DFT results

compound  symmetry  case  method  remark  result
Ge2Si3  P-1  In substituting for Ge (next to 2 Ge and 2 Si), 1 in 16  DFT-PBEsol  doubtful: it includes the strain energy of another functional's geometry  substitutional energy 0.81 eV
LaIrSi<sub>3</sub>(100) surface  I4mm, tetragonal  6.4-Å-thick slab  DFT-PBE  -  E<sub>vac</sub> − E<sub>F</sub> 3.82 eV